Task: estimate the MACE-MPA-0+D3(BJ) (machine-learned potential) result for CdTe2 [Pa-3].
Answer: VRH shear modulus G 14.06 GPa, E_VRH 37.95 GPa, elastic modulus C11 63.48 GPa, elastic modulus C12 31.26 GPa, elastic modulus C44 12.84 GPa and Voigt-Reuss-Hill Poisson ratio ν_VRH 0.349

Task: estimate the MACE-MPA-0 (machine-learned potential) result for Cu3Ni [No. 221].
Answer: VRH shear modulus G 54.20 GPa, E_VRH 143.9 GPa, elastic modulus C11 170.8 GPa, elastic modulus C12 123.2 GPa, elastic modulus C44 93.11 GPa and Voigt-Reuss-Hill Poisson ratio ν_VRH 0.328